Calculated properties

At the r2SCAN+U level, Tl3NpF7 (Cm) shows a computed bandgap of 2.60 eV. According to DFT-r2SCAN, RhPd2 (Immm) has a mean atoms-in-molecules (AIM) charge on Rh of 0.12 e and a mean atoms-in-molecules (AIM) charge on Pd of -0.06 e.